crystal, space group, functional, ΔEf [eV/atom]
AuCsCl2, I4/mcm, r²SCAN, -1.34
MgNaI3, C2/m, r²SCAN, -1.29
PdRbCs5Te2, I-4m2, PBE, -0.67
Pd3H4, P-43m, r²SCAN, 0.01
Ru2Sc3Si3, Cmcm, r²SCAN, -0.94
AlCoCa2O5, C2, r2SCAN+U, -2.75
TlAl2SbO6, P-3, r2SCAN+rVV10, -2.24
Li2YGa, Pmma, PBE, -0.32
Ir4Os2Ni3, P4/mmm, r²SCAN, 0.02
Ni7O8, Fm-3m, HSE06, -1.37
Ta5RuB4, P4/m, PBE, -0.66
LaSr3P3, C2, r²SCAN, -1.44